Simulation summary

[r²SCAN] Ba1 Mg2 Sn1 in Cmcm: energy of formation = -0.45 eV/atom
[diffusion Monte Carlo on cohesion (with LDA's fixed nodes, against r2SCAN)] Be1 K4 P2 in Fdd2: correction by diffusion Monte Carlo to the cohesive energy = -0.05 eV per atom
[r2SCAN+rVV10] Ni3 Sn1 Te4 in P63/mmc: net moment = 0.00 μB/atom
[r²SCAN] AcS2 in Pnma: net moment = 0.00 μB/atom